Calculated properties

DFT (r2SCAN) run on orthorhombic Eu₂PdAuIn₄ (space group Amm2) finished: field gradient Vzz (Au) = -8.39 ×10²¹ V/m², field gradient's asymmetry (Au) = 0.27
HSE06 with spin–orbit coupling run on HgZn3O4 (space group Pmn21) finished: undoped Seebeck coefficient (a, 600 K) = -771 μV/K, undoped Seebeck coefficient (a, 900 K) = -534 μV/K, undoped Seebeck coefficient (b, 600 K) = -836 μV/K, undoped Seebeck coefficient (b, 900 K) = -553 μV/K, undoped Seebeck coefficient (c, 600 K) = -891 μV/K, undoped Seebeck coefficient (c, 900 K) = -585 μV/K
r²SCAN+rVV10 run on tetragonal Fr₂AuI₇ (space group I4/mmm), 197Au Mössbauer spectrum finished: quadrupole splitting (Au) = 1.34 mm/s, field gradient Vzz (Au) = 12.6 ×10²¹ V/m², field gradient's asymmetry (Au) = 0.00
DFT (r2SCAN) run on tetragonal Fe₂NiAuN (space group P4/mmm) finished: field gradient Vzz (Au) = -1.39 ×10²¹ V/m², field gradient's asymmetry (Au) = 0.75, quadrupole coupling size (Au) = 18.4 MHz, highest NQR line (Au) = 10.0 MHz
r²SCAN with HSE06 band edges run on trigonal AgAsTeO₆ (space group P-31c), antisite tellurium on the arsenic sublattice, μ_i fixed by the host's decomposition phases (remark: further charges may be stable) finished: formation energy with Fermi level at valence band top (charge +1) = -0.53 eV, formation energy with Fermi level at valence band top (charge -1) = 3.79 eV
r²SCAN+rVV10 shifted to the HSE06 gap run on monoclinic FrTiPo₂ (space group C2/c) finished: direct absorption at 589 nm = 5.8 per μm
r²SCAN with HSE06 band edges run on rhombohedral HfNb₃O₆ (space group R-3), sulfur atom occupying an oxygen lattice site, 18f site at (0.02, 0.2, 0.67), most favorable growth conditions for the defect (remark: further charges may be stable) finished: formation energy with Fermi level in mid gap = 1.25 eV
DFT (r2SCAN) run on SrMg8Ir4 (space group I4/mmm) finished: field gradient Vzz (Ir) = -41.1 ×10²¹ V/m², field gradient's asymmetry (Ir) = 0.23
r²SCAN with spin–orbit coupling run on tetragonal Ti₂FeNiIr₂Ga₂ (space group P-4m2) finished: magnetic anisotropy energy = 1.1 meV per magnetic atom
HSE06 with spin–orbit coupling run on monoclinic BaRh₂Si₉ (space group C2/c), holes finished: highest power factor over relaxation time (300 K) = 22 ×10¹⁰ W/(m K² s), highest power factor over relaxation time (900 K) = 63 ×10¹⁰ W/(m K² s)
r²SCAN with HSE06 band edges run on cubic Ba₂AlNbO₆ (space group Fm-3m), tungsten atom occupying a niobium lattice site, growth conditions giving the lowest defect formation energy (remark: further charges may be stable) finished: formation energy with Fermi level at valence band top (charge +1) = -2.78 eV, formation energy with Fermi level at valence band top (charge 0) = 1.02 eV, formation energy with Fermi level at valence band top (charge -1) = 5.17 eV, formation energy with Fermi level at valence band top (charge -2) = 9.51 eV
DFT (r2SCAN) run on orthorhombic HfNi₂Pt (space group Cmcm) finished: field gradient's asymmetry (Hf) = 0.36